Simulation summary

With BEEF-vdW + harmonic transition-state theory on rescaled rev-vdW-DF2 geometries and vibrations, we obtain for inward diffusion of N at the Si-terminated C49-TiSi2(021) surface (axes a < c < b, 1.2 N atoms/nm², from its most stable site on the surface to that up to 2.37 Å deep) (remark: not checked against measurements; the real surface would probably be partly covered by its own adatoms) a common logarithm of the first-order rate constant (s⁻¹) at 200 °C of -14.7, a common logarithm of the first-order rate constant (s⁻¹) at 300 °C of -9.9 and a common logarithm of the first-order rate constant (s⁻¹) at 400 °C of -6.5.